{"formula": "Sr2ZrPbS6", "sg": "P-3m1", "case": "pressurized to 4.5 GPa", "xc": "PBEsol", "density of states within about 0.2 eV of the Fermi level [states/eV per atom]": 0.201}
{"formula": "Ta2NbW3", "sg": "Cmmm", "case": "-2% biaxial strain in the (001) plane", "xc": "PBEsol", "density of states within about 0.2 eV of the Fermi level [states/eV per atom]": 0.670, "energy relative to the unstrained cell [meV/atom]": 14.75, "mean in-plane stress, positive in tension [GPa]": -7.361}
{"formula": "Ga3Al2N3Sb2", "sg": "R3m", "xc": "PBEsol", "density of states within about 0.2 eV of the Fermi level [states/eV per atom]": 0.203}
{"formula": "Ir2PdNiGe4", "sg": "Pm", "xc": "PBEsol", "density of states within about 0.2 eV of the Fermi level [states/eV per atom]": 0.234}
{"formula": "BaAs2", "sg": "P6/mmm", "case": "lattice parameters set to BaSi2 values", "xc": "PBEsol", "density of states within about 0.2 eV of the Fermi level [states/eV per atom]": 0.310}
{"formula": "CdCo3O4", "sg": "P3m1", "xc": "revPBE", "remark": "doubtful", "density of states within about 0.2 eV of the Fermi level [states/eV per atom]": 0.380, "spin polarisation near the Fermi level [%]": -83.12}
{"formula": "RuNiGe4", "sg": "R-3m", "case": "lattice parameters set to RuNiSi4 values", "xc": "PBEsol", "density of states within about 0.2 eV of the Fermi level [states/eV per atom]": 0.349}
{"formula": "Al3PSb2", "sg": "I4/mmm", "xc": "r²SCAN+rVV10", "density of states within about 0.2 eV of the Fermi level [states/eV per atom]": 0.430}
{"formula": "AgPtCu6", "sg": "P-6m2", "xc": "PBE", "density of states within about 0.2 eV of the Fermi level [states/eV per atom]": 0.304}
{"formula": "YZnSn", "sg": "Imma", "xc": "revPBE", "density of states within about 0.2 eV of the Fermi level [states/eV per atom]": 0.583}
{"formula": "InGaNSb", "sg": "R3m", "case": "+1% biaxial strain in the (0001) plane", "xc": "PBEsol", "density of states within about 0.2 eV of the Fermi level [states/eV per atom]": 0.194, "mean in-plane stress, positive in tension [GPa]": 1.328}
{"formula": "PtSeTe", "sg": "P3m1", "case": "pressurized to 1 GPa", "xc": "r²SCAN+rVV10", "density of states within about 0.2 eV of the Fermi level [states/eV per atom]": 0.293, "mean Fermi velocity [10⁵ m/s]": 5.114}
{"formula": "Co2PtAl", "sg": "Pmmm", "xc": "PBE", "density of states within about 0.2 eV of the Fermi level [states/eV per atom]": 1.139, "mean Fermi velocity [10⁵ m/s]": 2.387, "spin polarisation near the Fermi level [%]": -63.03, "largest spin moment on one atom [μB]": 1.175}
{"formula": "ordered Hf0.5Ti0.5N", "sg": "P4/mmm", "xc": "SCAN", "density of states within about 0.2 eV of the Fermi level [states/eV per atom]": 0.390, "mean Fermi velocity [10⁵ m/s]": 7.742}
{"formula": "MoPAs", "sg": "Cm", "case": "+2.4% uniaxial strain along [100]", "xc": "PBEsol", "density of states within about 0.2 eV of the Fermi level [states/eV per atom]": 0.309, "energy relative to the unstrained cell [meV/atom]": 8.776, "uniaxial stress, positive in tension [GPa]": 7.397}
{"formula": "PtAu2", "sg": "Cmcm", "xc": "revTPSS", "remark": "doubtful", "density of states within about 0.2 eV of the Fermi level [states/eV per atom]": 0.387}